Formula & Space group & Method & Elastic shear modulus [GPa] & Elastic modulus (E) [GPa] & observed \\
\hline
SrLaGaO$_{4}$ (strontium lanthanum gallate) & Cmcm & r²SCAN & 79 & 202 & - \\
FrDySe$_{2}$ & R-3m & r²SCAN+rVV10 & 25 & 62 & - \\
Zn$_{4}$Al$_{2}$SbAsSe$_{4}$ & C2 & r²SCAN & 31 & 81 & - \\
Sc$_{4}$HC$_{2}$SbO & P6$_{3}$mc & r²SCAN & 54 & 139 & - \\
Sr$_{13}$La$_{2}$Cu$_{2}$Pd$_{2}$Ti$_{6}$O$_{35}$ & Cm & r²SCAN & 85 & 214 & - \\
CsPt$_{8}$Si$_{8}$ & C2/m & r²SCAN & 50 & 132 & - \\
K$_{4}$YSb$_{3}$Te$_{8}$ & P4$_{3}$32 & r²SCAN+rVV10 & 20 & 49 & - \\
FeGa$_{4}$ & P4/mmm & r²SCAN & 24 & 65 & - \\
CaPbN & P4/nmm & r²SCAN+rVV10 & 23 & 59 & - \\
SrNd$_{2}$O$_{4}$ & Pnma & r²SCAN & 50 & 126 & - \\
NiSi & Cmcm & r²SCAN & 44 & 122 & NiSi (Pnma): Young's modulus = 132 GPa (average for polycrystalline thin film) \\
HgF$_{2}$·H$_{2}$O & P2$_{1}$/m & r²SCAN+rVV10 & 15 & 41 & - \\
HfWC$_{2}$ & P6$_{3}$/mmc & r²SCAN & 224 & 547 & - \\
Ca$_{4}$Be$_{3}$(SeO$_{4}$)F$_{12}$ & P-4 & r²SCAN+rVV10 & 47 & 122 & - \\
Zn$_{4}$Ge$_{5}$P$_{6}$Te & F-43m & r²SCAN & 49 & 120 & - \\
Ba$_{5}$Fe$_{5}$In$_{2}$(SO$_{4}$)$_{12}$ & P-1 & r²SCAN+U & 26 & 63 & - \\
CoRuP$_{2}$ & P2$_{1}$ & r²SCAN & 112 & 286 & - \\
AgInF6 & R-3 & r²SCAN+rVV10 & 23 & 59 & - \\
In$_{2}$HfI$_{6}$ & P2$_{1}$/c & r²SCAN+rVV10 & 6 & 15 & - \\
Sc3Hf2N5 & C2/m & r²SCAN & 185 & 441 & - \\
GaNbO$_{2}$ & P-6m2 & r²SCAN & 103 & 250 & - \\
FeCo$_{5}$Ge$_{3}$ & P6$_{3}$/mcm & r²SCAN & 57 & 156 & - \\
PdRuSbTe$_{3}$ & Pca2$_{1}$ & r²SCAN+rVV10 & 56 & 142 & - \\
In$_{3}$Te$_{2}$ & P-3m1 & r²SCAN+rVV10 & 7 & 20 & - \\